Computed values

PBEsol on HSE06 geometries gives the vacancy–Ga complex (V_N–Ga_Al) in w-AlN (charge -2, spin 1/2, about Cs symmetry, nucleus: Al with 3 N at 1.94 to 1.96 Å, 2.71 Å from the atom with the most spin, mean of 2 alike) an e²qQ/h of ²⁷Al of 6.12 MHz and an atomic spin population (Voronoi partitioning) of 0.176 electrons.
PBEsol on HSE06 geometries predicts that Zn on Al's site next to interstitial H in alpha-Al2O3 (R-3c) (charge +1, spin 1/2, about C1 symmetry, nucleus: Al with 6 O at 1.83 to 2.11 Å, 1.98 Å from the atom with the most spin) has an e²qQ/h of ²⁷Al of 5.84 MHz and an atomic spin population (Voronoi partitioning) of -0.004 electrons.